First-principles data

[DFT-PBEsol] enargite-type copper thiophosphate, (001) plane strained biaxially by -0.8%: strain energy = 1.206 meV atom⁻¹, ⟨σ_∥⟩ (tension positive) = -1.453 GPa
[PET-OMAD-S (machine-learned potential)] ordered Mg₀.₇₅Hg₀.₂₅S (#215), -2.25% uniaxial strain parallel to [001]: strain energy = 0.896 meV atom⁻¹, uniaxial stress (+ tensile, − compressive) = -0.534 GPa
[MEAM (force field)] Ti (P6/mmm), -0.75% uniaxial strain along [0001]: strain energy = 0.577 meV atom⁻¹, uniaxial stress (+ tensile, − compressive) = -1.382 GPa
[DFT-PBEsol] AlB3N4 (P-43m), -0.5% uniaxial strain along [110]: strain energy = 0.346 meV atom⁻¹, uniaxial stress (+ tensile, − compressive) = -3.043 GPa